DFT-HSE06 run on CdHgO2 (space group R-3m) finished: calculated direct gap E_g,dir = 1.819 eV
r²SCAN+rVV10 run on orthorhombic SnSO (space group P2₁2₁2, #18), on the lattice of PbSO finished: density of states within about 0.4 eV of the Fermi energy = 0.062 states/eV per atom
SCAN run on monoclinic RuHCl₆ (space group C2/m, #12), at 2 GPa finished: total magnetic moment per atom = 0.00 μB per atom
PBEsol on HSE06 bands with spin–orbit coupling run on LiTaPtZn (space group F-43m) finished: μ_p at 300 K (isotropic average) = 357.3 cm²/(V s)